Task: estimate the rev-vdW-DF2 result for GaMnWC (space group No. 187) (remark: doubtful: it includes the strain energy of another functional's geometry).
Answer: heat of formation -0.08 eV per atom

Task: estimate the PET-OMat-S (machine-learned potential) result for Mg₇S₅SeTe (space group No. 160).
Answer: K0 48 GPa